Calculated properties

compound, case, method, WBI of the Fe–O(hydroxide) bond, minimum iron–water Wiberg bond index, greatest Fe–Ow Wiberg index among the water ligands
[Fe(OH)(H2O)5]²⁺ in aqueous solution, "octahedral, spin multiplicity 6", ωB97M-V/SMD//B3LYP-D4 with no outer waters, 0.73, 0.16, 0.22